Computed values

1. Sc2AuIn in P4/mmm: r2SCAN+SOC density of states within about 0.2 eV of the Fermi level 0.632 states/eV per atom, mean Fermi velocity 4.087 10⁵ m/s
2. hexagonal Cr-Co compound CrCo7 in P-6m2: DFT (PBEsol) (remark: doubtful) lattice constant a 4.920 Å, lattice constant c 3.922 Å, density 9.382 g/cm³, mean distance to the nearest neighbour 2.420 Å
3. triclinic C8H16N2O8S2 in P-1, under 6 GPa: rVV10 (remark: doubtful: the cell isn't fully relaxed) lowest optical phonon at the zone centre (negative if imaginary) 54.67 cm⁻¹
4. CuGaTi2Se6 in R3: DFT (PBEsol) density 5.828 g/cm³, mean distance to the nearest neighbour 2.497 Å, lattice constant a 6.367 Å, lattice constant c 17.11 Å, mean distance from the Se site to its first shell of neighbours 2.548 Å